DFT results

formula & case & theory & remark & result \\
\hline
bare C54-TiSi2(001) & reaction C4H9S* + H2 → BuSH + H* at a full inhibitor layer of butanethiol (bound by BuSH → C4H9S* + H*; 5.1 per nm²), 1.57 nm² cell, gas at 10 Pa & transition-state theory on rev-vdW-DF2//r2SCAN+rVV10 & r2SCAN+rVV10 missed its lab check on layers' densities and losses; the slab has a lower form & Arrhenius activation energy of desorption of the gaseous product (250 °C) 1.31 eV; log10 of the rate constant of desorption of the gaseous product in s⁻¹ (250 °C) 5.4 \\
pristine W(110) & reaction Hf(NMe2)4 → C8H23HfN4* + H* (by C-H scission; Hf(NMe2)4 = tetrakis(dimethylamido)hafnium) at a full inhibitor layer of 1-hexene (bound by BuCHCH2 → C6H11* + ½ H2; 3.4 per nm²), 1.48 nm² cell, gas at 10 Pa & transition-state theory on rev-vdW-DF2//r2SCAN+rVV10 & not checked against measurements; the inhibitors move aside, over an unknown barrier; with estimated vibrations & Arrhenius activation energy of the reaction from the adsorbed state (250 °C) 1.49 eV; log10 of the rate constant of the reaction from the adsorbed state in s⁻¹ (250 °C) -5.9; log10 of the reverse rate constant in s⁻¹ (250 °C) 5.0; log10 of the reaction probability per collision (250 °C) -18.6 \\
amorphous WO3 with 4.1 OH/nm² (model of the native oxide on W) & tetrakis(dimethylamido)molybdenum adsorbed, 1.46 nm² cell, gas at 10 Pa & transition-state theory on HSE06-D3(BJ)//r2SCAN+rVV10 & not checked against measurements; one patch of a glass that a learned potential made & log10 of the equilibrium fractional coverage by the intact molecule, ignoring reactions (250 °C) -6.5 \\
a-SiO2:OH (4.1 per nm²) with O-Ru(cymene)(chd·H)* from the O-H* + Ru(cymene)(chd) step & reaction Ru(cymene)(chd·H)* + H2 → Ru(chd·H)(H2)* + cymene (with further changes of bonds), 1.45 nm² cell & optB88-vdW//r2SCAN+rVV10 & not checked against measurements; one patch of a glass that a learned potential made; other bonds change too; the precursor's own reaction is doubtful; the slab has a lower form & reaction energy (from the separated reactants to the adsorbed products) 0.64 eV; reaction energy (from the separated reactants to the separated products) 1.87 eV; desorption energy of the gaseous product 1.23 eV \\
dimerized (100) face of Si0.5Ge0.5 (2×1 reconstruction, every dimer atom singly H-terminated) & reaction Si-H* + HfCp(NMe2)3 → Si-NMe2* + HfH(C5H5)(NMe2)2 (HfCp(NMe2)3 = (cyclopentadienyl)tris(dimethylamido)hafnium), 1.22 nm² cell & HSE06-D3(BJ)//r2SCAN+rVV10 & not checked against measurements; one random arrangement of the alloy & reaction energy (from the separated reactants to the adsorbed products) -0.45 eV; reaction energy (from the separated reactants to the separated products) 0.21 eV; desorption energy of the gaseous product 0.65 eV \\
clean TiN(100) surface & reaction MoO2Cl2 → MoO2Cl* + Cl* at a full inhibitor layer of 1,3-diisopropylimidazol-2-ylidene (bound by IiPr → C9H15N2* + ½ H2; 1.7 per nm²), 1.78 nm² cell, gas at 10 Pa & transition-state theory on rev-vdW-DF2//r2SCAN+rVV10 & not checked against measurements; from a constrained structure, not a true saddle; its electronic state is in doubt; the product can fall back, so it assumes a further step that takes 1 s; with estimated vibrations & log10 of the net rate per site in s⁻¹, ignoring competing reactions (250 °C) -3.9; log10 of the net rate per site in s⁻¹, ignoring competing reactions (400 °C) -2.8; log10 of the net rate per site in s⁻¹, ignoring competing reactions (550 °C) -2.1 \\
bare cubic TaN(100), distorted & MoO2Cl2 adsorbed on a full inhibitor layer of pyridine (bound by pyridine → C5H4N* + ½ H2; 5.2 per nm²), 1.54 nm² cell & transition-state theory on r2SCAN+rVV10 & not checked against measurements; the adsorbed precursor is ionized, so this holds only at about one per cell; the ideal slab's distortion is peculiar to this cell; the reference layer relaxed to a lower form; with estimated vibrations & Arrhenius activation energy of molecular desorption (400 °C) 1.08 eV; log10 of the prefactor of molecular desorption in s⁻¹ (400 °C) 16.4; log10 of the rate constant of molecular desorption in s⁻¹ (250 °C) 6.0; log10 of the rate constant of molecular desorption in s⁻¹ (400 °C) 8.3; log10 of the rate constant of molecular desorption in s⁻¹ (550 °C) 9.8 \\
wurtzite-structure (B4) CoO(0001) with 5.7 bridging OH per nm², standing in for the native oxide of cobalt & H2 adsorbed on a full inhibitor layer of 3-hexyne (bound by hexyne + H* → C6H11*; 2.8 per nm²), 1.40 nm² cell, gas at 10 Pa & transition-state theory on HSE06-D3(BJ)//r2SCAN+rVV10 & r2SCAN+rVV10 missed its lab check on layers' densities and losses & log10 of the equilibrium fractional coverage by the intact molecule, ignoring reactions (250 °C) -6.2 \\
OH-terminated 4H-SiC(0001) (one OH per surface Si atom) & bis(ethylbenzene)molybdenum adsorbed, 0.98 nm² cell & transition-state theory on HSE06-D3(BJ)//r2SCAN+rVV10 & not checked against measurements; an electron probably moves on adsorption; on the hexagonally stacked one of this polytype's two terraces & Arrhenius activation energy of molecular desorption (250 °C) 0.84 eV; log10 of the rate constant of molecular desorption in s⁻¹ (150 °C) 8.1; log10 of the rate constant of molecular desorption in s⁻¹ (250 °C) 10.1; log10 of the rate constant of molecular desorption in s⁻¹ (350 °C) 11.3; log10 of the rate constant of molecular desorption in s⁻¹ (450 °C) 12.2 \\
amorphous HfO2 with 6.7 OH per 100 Å² of surface & bis(ethylbenzene)molybdenum adsorbed, 1.19 nm² cell & transition-state theory on r2SCAN+rVV10 & not checked against measurements; crowded by its periodic images; one patch of a glass that a learned potential made & Arrhenius activation energy of molecular desorption (250 °C) 1.28 eV; log10 of the prefactor of molecular desorption in s⁻¹ (250 °C) 17.8; log10 of the rate constant of molecular desorption in s⁻¹ (150 °C) 2.6; log10 of the rate constant of molecular desorption in s⁻¹ (250 °C) 5.5; log10 of the rate constant of molecular desorption in s⁻¹ (350 °C) 7.5; log10 of the rate constant of molecular desorption in s⁻¹ (450 °C) 8.9 \\
amorphous Al2O3 with 7.2 OH per 100 Å² of surface & reaction O-H* + GaCl3 → O-GaCl2* + HCl, 1.11 nm² cell, gas at 10 Pa & transition-state theory on r2SCAN+rVV10 & not checked against measurements; one patch of a glass that a learned potential made; other bonds change too; the slab has a lower form & Arrhenius activation energy of desorption of the gaseous product (250 °C) 0.31 eV; log10 of the prefactor of desorption of the gaseous product in s⁻¹ (250 °C) 15.0; log10 of the rate constant of desorption of the gaseous product in s⁻¹ (250 °C) 12.0 \\
NH2- and H-passivated Si(100)-(2×1) with one of each on every dimer and the NH2 groups lined up on a single side of the row & reaction N-H* + HfCp(NMe2)3 → N-Hf(NMe2)3* + CpH (HfCp(NMe2)3 = (cyclopentadienyl)tris(dimethylamido)hafnium), 1.18 nm² cell, gas at 10 Pa & transition-state theory on rev-vdW-DF2//r2SCAN+rVV10 & this method missed its lab check on sticking probabilities; a higher saddle may lie on the way; crowded by its periodic images; with estimated vibrations & log10 of the net rate per site in s⁻¹, ignoring competing reactions (150 °C) -14.8; log10 of the net rate per site in s⁻¹, ignoring competing reactions (250 °C) -13.0; log10 of the net rate per site in s⁻¹, ignoring competing reactions (350 °C) -11.7; log10 of the net rate per site in s⁻¹, ignoring competing reactions (450 °C) -10.8 \\
pristine Ru(0001) & H2O adsorbed on a full inhibitor layer of butanoic acid (bound by nPrCOOH → C4H7O2* + ½ H2; 6.3 per nm²), 1.57 nm² cell & transition-state theory on r2SCAN+rVV10 & this method missed its lab check on layers' densities and losses; includes a rearrangement of the surface & Arrhenius activation energy of molecular desorption (250 °C) 0.84 eV; log10 of the prefactor of molecular desorption in s⁻¹ (250 °C) 17.3; log10 of the rate constant of molecular desorption in s⁻¹ (150 °C) 7.3; log10 of the rate constant of molecular desorption in s⁻¹ (250 °C) 9.2; log10 of the rate constant of molecular desorption in s⁻¹ (350 °C) 10.5; log10 of the rate constant of molecular desorption in s⁻¹ (450 °C) 11.4 \\
pristine Ta(110) & reaction MoF6 → MoF4* + F* + F*, 1.23 nm² cell & r2SCAN+rVV10 & not checked against measurements; a structure isn't fully relaxed; other bonds change too & reaction energy (from the separated reactants to the adsorbed products, with the surface annealed) -8.38 eV \\
pristine Cu(111) & reaction HfCl4 → HfCl3* + Cl* at a full inhibitor layer of octylphosphonic acid (bound by OctPO3H2 → PC8H18O3* + ½ H2; 5.4 per nm²), less one molecule per cell,, 1.48 nm² cell, gas at 10 Pa & transition-state theory on optB88-vdW//r2SCAN+rVV10 & not checked against measurements; from a constrained structure, not a true saddle; the inhibitors move aside, over an unknown barrier; the reference layer relaxed to a lower form; the top may be a constrained point on the way into the layer; with estimated vibrations & log10 of the net rate per site in s⁻¹, ignoring competing reactions (150 °C) -15.1; log10 of the net rate per site in s⁻¹, ignoring competing reactions (250 °C) -12.2; log10 of the net rate per site in s⁻¹, ignoring competing reactions (350 °C) -10.1 \\
a-Ta2O5:OH (4.7 per nm²) with O-Ru(cymene)(chd·H)* from the O-H* + Ru(cymene)(chd) step & reaction Ru(cymene)(chd·H)* + H2 → RuH(cymene)* + chd·H2, 1.27 nm² cell, gas at 10 Pa & transition-state theory on ωB97M-V//r2SCAN+rVV10 & not checked against measurements; a higher saddle may lie on the way; a lower path may exist; one patch of a glass that a learned potential made; other bonds change too; the saddle may be that of another motion; the slab has a lower form & Arrhenius activation energy of the reaction from the adsorbed state (250 °C) 1.01 eV; log10 of the rate constant of the reaction from the adsorbed state in s⁻¹ (250 °C) 2.0; log10 of the reverse rate constant in s⁻¹ (250 °C) 10.1; log10 of the reaction probability per collision (250 °C) -10.8 \\